DFT results

We ran r2SCAN on SrCuGe2 (space group R-3m, no. 166) and found that its electrical resistivity at 300 K is 24.9 μΩ-cm.